DFT results

compound; case; functional; remark; result
Si2H6/ScSi(010) (Sc/Si-terminated, axis convention c < a < b); -; RPBE//rev-vdW-DF2; the same calculation in rev-vdW-DF2 missed its lab check; "binding energy to the surface (negative if bound) -0.96 eV; ΔE_form (ref. SiH4(g) and H2(g)) -0.84 eV"
Ru(EtCp)2 adsorbed on amorphous SiO2 with 2.1 OSiMe3 and 2.1 OH per nm²; coverage 0.69 per nm², intact; rev-vdW-DF2//r2SCAN+rVV10; "not checked against measurements; one small patch, and a learned potential made the glass"; ΔE_ads (negative means binding) -0.75 eV
Ta(NtBu)(NEt2)3 adsorbed on fluorinated monoclinic ZrO2(-111), with 18.0 F per nm²; coverage 0.56 per nm², intact; rev-vdW-DF2//r2SCAN+rVV10; "not checked against measurements; the surface is metastable, as it has a lower form; a bond of the surface opens"; ΔE_ads (negative means binding) -1.49 eV
SiMe3(OEt) adsorbed on TiN(111), with a full layer of NH in the places of the next N; coverage 1.08 per nm², intact; vdW-DF2; "not checked against measurements; an idealized termination"; ΔE_ads (negative means binding) -0.56 eV
CH3Cl adsorbed on the hydroxylated α-Al2O3 (0001) surface (15.3 bridging OH nm⁻²); coverage 0.73 per nm², intact; HSE06-D3//r2SCAN+rVV10; not checked against measurements; ΔE_ads (negative means binding) -0.42 eV
CH4 adsorbed on CoAl(110) exposing both Al and Co atoms; -; r2SCAN+rVV10//rev-vdW-DF2; "the same calculation in rev-vdW-DF2 missed its lab check; the slab's lower magnetic state isn't used"; binding energy to the surface (negative if bound) -0.13 eV
C2H4 adsorbed on Si/Ti-terminated Ti5Si3(0001); -; RPBE//rev-vdW-DF2; "the same calculation in rev-vdW-DF2 missed its lab check; its magnetic state may differ from rev-vdW-DF2's; the program warned about an electronic state"; "binding energy to the surface (negative if bound) -1.07 eV; ΔE_form (ref. CH4(g) and H2(g)) 1.36 eV"
BuPO3H2 adsorbed on hydroxylated monoclinic HfO2(-111), with 2.3 terminal OH and 2.3 bridging OH per nm²; coverage 0.76 per nm², intact; RPBE-D3//r2SCAN+rVV10; "not checked against measurements; at best metastable, as a reacted form is lower in r2SCAN+rVV10"; ΔE_ads (negative means binding) -2.25 eV
CF2 over fluorinated rutile SnO2(110) bearing F at 4.7 nm⁻² in terminal and 4.7 nm⁻² in bridging sites; coverage 0.78 per nm², intact; HSE06-D3//r2SCAN+rVV10; "not checked against measurements; depends on the slab's thickness; at best metastable, as a reacted form is lower in r2SCAN+rVV10; a bond of the surface opens"; ΔE_ads (negative means binding) -0.75 eV
CH3NH2 adsorbed on the Al-terminated θ-CuAl2(001) surface; -; r2SCAN+rVV10//rev-vdW-DF2; the same calculation in rev-vdW-DF2 missed its lab check; "binding energy to the surface (negative if bound) -1.23 eV; formation energy (gas-phase references: CH4, NH3, H2) -0.08 eV"
O-precovered Mo(321) (10.8 O per nm²) with adsorbed MoOCl4; 1.11 nm² cell; r2SCAN+rVV10//rev-vdW-DF2; "the same calculation in rev-vdW-DF2 missed its lab check on clean surfaces; the layer rearranges into a higher form than its reference, and a lower one may exist; it may split as it lands"; "binding energy to the surface (negative if bound) -3.86 eV; shift in adsorption energy vs. the clean surface (positive if weaker) 3.73 eV"
adsorption system of H2O on hydroxylated TiO2(001) (anatase), 4.7 terminal OH nm^-2; coverage 0.78 per nm², intact; rev-vdW-DF2//r2SCAN+rVV10; "not checked against measurements; the real surface's reconstruction is left out"; ΔE_ads (negative means binding) -0.67 eV
EtSH adsorbed on Ru(0001), with a quarter layer of O in hcp hollows (2×2); coverage 0.99 per nm², intact; vdW-DF2; not checked against measurements; ΔE_ads (negative means binding) -1.12 eV
H2 adsorbed on Al/Ni-terminated NiAl(110) precovered with 7.5 Al(CH3) per nm²; 0.94 nm² cell; RPBE//rev-vdW-DF2; the same calculation in rev-vdW-DF2 missed its lab check on clean surfaces; "binding energy to the surface (negative if bound) 0.01 eV; shift in adsorption energy vs. the clean surface (positive if weaker) 0.01 eV"
surface-bound CH3F on silicon-terminated Mo3Si(110); -; r2SCAN+rVV10//rev-vdW-DF2; the same calculation in rev-vdW-DF2 missed its lab check; "binding energy to the surface (negative if bound) -0.40 eV; formation energy (gas-phase references: CH4, HF, H2) 0.81 eV"
WOCl4 on the (110) surface of tungsten; -; r2SCAN+rVV10//rev-vdW-DF2; "the same calculation in rev-vdW-DF2 missed its lab check; some starts fell apart, so it may be short-lived"; "binding energy to the surface (negative if bound) -5.32 eV; formation energy referenced to solid W and gas-phase HCl, H2O and H2 -6.53 eV"
I-precovered Rh(111) (4.0 I per nm²) with adsorbed C2H2; 1.01 nm² cell; r2SCAN+rVV10//rev-vdW-DF2; "the same calculation in rev-vdW-DF2 missed its lab check on clean surfaces; the slab's lower magnetic state isn't used"; "binding energy to the surface (negative if bound) -2.47 eV; shift in adsorption energy vs. the clean surface (positive if weaker) 0.68 eV"
BCl3 adsorbed on the clean Ir(111) surface; coverage 0.98 per nm², intact; rev-vdW-DF2; "the same calculation in r2SCAN+rVV10 missed its lab check; at best metastable, as a reacted form is lower in r2SCAN+rVV10"; ΔE_ads (negative means binding) -1.12 eV
β-Si3N4(0001) with 6.0 F and 6.0 NH per nm² and adsorbed F2; coverage 0.67 per nm², intact; r2SCAN+rVV10; "not checked against measurements; at best metastable, as a reacted form is lower in r2SCAN+rVV10"; ΔE_ads (negative means binding) -0.21 eV
AlCl3 adsorbed on diamond(111), with one H on each top C atom; coverage 1.14 per nm², intact; RPBE-D3//r2SCAN+rVV10; "not checked against measurements; counts from the monomer, though the vapour can be largely dimers"; ΔE_ads (negative means binding) -0.45 eV
HF on Si-terminated tetragonal MoSi2(112) with 14.5 preadsorbed F atoms per nm²; 1.24 nm² cell; RPBE//rev-vdW-DF2; "the same calculation in rev-vdW-DF2 missed its lab check on clean surfaces; the surface itself rearranges; an adsorbed state may be short-lived; the layer has a lower arrangement that the search missed; may include a further rebuilding of the surface"; "binding energy to the surface (negative if bound) 0.08 eV; shift in adsorption energy vs. the clean surface (positive if weaker) 0.17 eV"
NO adsorbed on a freestanding MoS2 monolayer with one S vacancy per 16 top-layer S sites; coverage 0.72 per nm², intact; RPBE-D3//r2SCAN+rVV10; not checked against measurements; ΔE_ads (negative means binding) -2.29 eV
O3 adsorbed on fluorinated wurtzite ZnO(10-10), with 11.9 F per nm²; coverage 0.75 per nm², intact; ωB97M-V//r2SCAN+rVV10; "not checked against measurements; the surface is metastable, as it has a lower form"; ΔE_ads (negative means binding) -0.31 eV
F2 adsorbed on Ge(100)-(2×1), with one Cl on each dimer atom; coverage 0.78 per nm², intact; r2SCAN+rVV10; "not checked against measurements; at best metastable, as a reacted form is lower in r2SCAN+rVV10"; ΔE_ads (negative means binding) -0.14 eV
aniline adsorbed on hydroxylated bixbyite Y2O3(111), with 3.1 bridging OH per nm²; coverage 0.52 per nm², intact; ωB97M-V//r2SCAN+rVV10; "not checked against measurements; a bond of the surface opens"; ΔE_ads (negative means binding) -1.47 eV
surface-bound HI on silicon-terminated CoSi2(111); -; optB88-vdW//rev-vdW-DF2; "the same calculation in rev-vdW-DF2 missed its lab check; some starts fell apart, so it may be short-lived"; binding energy to the surface (negative if bound) -0.34 eV
AlMe2(OiPr) adsorbed on Si(100)-(2×1), with one OH and one H on each dimer, and every OH on the same side of the row; coverage 0.85 per nm², intact; HSE06-D3//r2SCAN+rVV10; "not checked against measurements; counts from the monomer, though the vapour can be largely dimers"; ΔE_ads (negative means binding) -1.74 eV
acetylacetone (enol) adsorbed on θ-TaN(0001), with a full layer of NH in the places of the next N; coverage 1.12 per nm², intact; rev-vdW-DF2; "not checked against measurements; an idealized termination"; ΔE_ads (negative means binding) -0.53 eV
HF adsorbed on hydroxylated MgO(111), with 13.1 bridging OH per nm²; coverage 1.09 per nm², intact; r2SCAN+rVV10; "not checked against measurements; at best metastable, as a reacted form is lower in r2SCAN+rVV10"; ΔE_ads (negative means binding) -0.88 eV
EtSH adsorbed on amorphous InGaZnO4 with 6.9 OH per nm²; coverage 0.86 per nm², intact; ωB97M-V//r2SCAN+rVV10; "not checked against measurements; one small patch, and a learned potential made the glass; the surface is metastable, as it has a lower form"; ΔE_ads (negative means binding) -0.75 eV
SiCl4 adsorbed on bare GaAs(110); coverage 0.74 per nm², intact; rev-vdW-DF2//r2SCAN+rVV10; "the same calculation in r2SCAN+rVV10 missed its lab check; at best metastable, as a reacted form is lower in r2SCAN+rVV10"; ΔE_ads (negative means binding) -0.39 eV
CF3 adsorbed on the clean Co(0001) surface; coverage 1.19 per nm², intact; r2SCAN+rVV10; this method missed its lab check; ΔE_ads (negative means binding) -1.91 eV